Calculated properties

GeHf2N4 in Pm by GGA-PBEsol => D_calc 7.661 g/cm^3, average distance from each atom to its closest neighbor 1.947 Å, cell parameter a 8.299 Å, lattice parameter b 3.370 Å, c lattice constant 8.313 Å, β (conventional cell) 115.1 deg